Simulation summary

intermetallic NiPdPt (Imm2, orthorhombic) was studied in DFT-PBE, where its magnetic moment per atom equals 0.51 μB/atom.
the nickel aluminum silicide Ni4AlSi (Pmc2_1, orthorhombic) was studied in DFT-r2SCAN, where its magnetic moment per atom equals 0.00 μB/atom.
Within r²SCAN+rVV10, the bismuth tin telluride Bi2SnTe4 (R-3m, rhombohedral) is found to have a calculated density of 7.29 g/cc, an E_compound − E_competing phases of 0 meV atom⁻¹ and an E_coh of 2.93 eV/atom. Experiment gives it a density of 7.49 g/cm³ (trigonal, calculated from lattice parameters).
intermetallic Pr3Au3Bi4 (I-43d, cubic) was studied in DFT-PBE (remark: 4f moments left out), where its magnetic moment per atom equals 0.00 μB/atom.
Within DFT-r2SCAN, Al3BO6 (Pmn2_1, orthorhombic) is found to have a magnetic moment per atom of 0.00 μB/atom.
Within DFT-PBE, LaPtSb (P63mc) is found to have a calculated density of 9.85 g/cc, an E_compound − E_competing phases of -78 meV atom⁻¹, an E_coh of 5.33 eV/atom and a DOS(E_F) of 0.20 per eV per atom.
Ti5ON4 (I4/mmm, tetragonal) was studied in DFT-PBE, where its K_0 equals 263 GPa.
the calcium cobalt oxide CaCoO3 (P2_1/c, monoclinic) was studied in r²SCAN+U, where its calculated density equals 4.56 g/cc and its E_compound − E_competing phases equals 99 meV atom⁻¹.